First-principles data

monoclinic YSc₂InN₄ in P2/m
functional: GGA-PBE
volume: 13 Å³/atom